## C6H6CuN5 [Pmmn], n-type conduction
HSE06 + SOC results
Seebeck coefficient α for a doping density of 1e+18/cm³ at 600 K: -726 uV/K
Seebeck coefficient α for a doping density of 1e+19/cm³ at 600 K: -528 uV/K
Seebeck coefficient α for a doping density of 1e+20/cm³ at 600 K: -331 uV/K
Seebeck coefficient α for a doping density of 1e+21/cm³ at 600 K: -147 uV/K

## La3AlCrS7 [P21]
r²SCAN and PBEsol+U results
second-order elastic constant C11: 107 GPa
second-order elastic constant C12: 46.1 GPa
second-order elastic constant C13: 39.9 GPa
second-order elastic constant C22: 74.9 GPa
second-order elastic constant C23: 50.0 GPa
second-order elastic constant C33: 109 GPa

## BaCaSn [Pnma], for T = 600 K
DFT-r2SCAN results
a-axis lattice thermal conductivity: 0.74 W/m·K
κ_L along b: 0.87 W/m·K
κ_L along c: 0.75 W/m·K

## Cs2AgSbCl6 double perovskite
r²SCAN+rVV10 results
max. phonon frequency: 279 cm^-1
phonon band centre: 103 cm^-1
Θ_D from the first moment of the phonon DOS: 197 K
maximum phonon gap width Δω_max: 19 cm^-1
E_ZPE: 19.1 meV per atom
heat capacity per unit mass at constant volume and 298 K: 0.342 J g⁻¹ K⁻¹

## BeSiAsP [Cc], for T = 300 K
DFT-r2SCAN results
a-axis lattice thermal conductivity: 75 W/m·K
κ_L along b: 75 W/m·K
κ_L along c: 80 W/m·K

## LiSrBS3 [Pnma]
DFT-r2SCAN results
remark: has imaginary modes
high-frequency dielectric constant: 4.30
refractive index n: 2.07
optical anisotropy Δn: 0.129
sub-bandgap reflectance: 0.122
optical polarizability: 15.2 Å³ per formula unit
max. polar LO freq.: 868 cm^-1

## Ca6Sn2NF [Fm-3m], holes
HSE06 + SOC results
Seebeck coefficient α for a doping density of 1e+18/cm³ at 900 K: 147 uV/K
Seebeck coefficient α for a doping density of 1e+19/cm³ at 900 K: 314 uV/K
Seebeck coefficient α for a doping density of 1e+20/cm³ at 900 K: 168 uV/K
Seebeck coefficient α for a doping density of 1e+21/cm³ at 900 K: 86 uV/K

## BaGe7P12 [R-3]
DFT-r2SCAN results
vibrational contribution to the free energy at 50 K: 45 meV per atom
vibrational contribution to the free energy at 100 K: 42 meV per atom
vibrational contribution to the free energy at 200 K: 28 meV per atom
vibrational contribution to the free energy at 298 K: 4 meV per atom
vibrational contribution to the free energy at 600 K: -108 meV per atom
vibrational contribution to the free energy at 1000 K: -316 meV per atom

## natalyite (NaVSi2O6), for T = 300 K
r²SCAN+U results
cutoff frequency for 50% of the phonon heat transport: 83 cm^-1
cutoff frequency for 90% of the phonon heat transport: 280 cm^-1

## MgCd3S4 [P-43m]
r²SCAN+rVV10 results
average phonon frequency of the Mg atoms: 259 cm^-1
average phonon frequency of the Cd atoms: 100 cm^-1
average phonon frequency of the S atoms: 249 cm^-1

## orthorhombic Mo2C, for T = 600 K
DFT-r2SCAN results
median mean free path (MFP) of heat-conducting phonons: 31 nm
median group velocity v_g of the heat carriers: 2.9 km s⁻¹
median relaxation time of heat-carrying phonons: 12 ps

## BiGaSe3 [Ama2]
r²SCAN+rVV10 results
nearest-neighbour Ga–Se distance: 2.36 Å
nearest-neighbour Bi–Se distance: 2.81 Å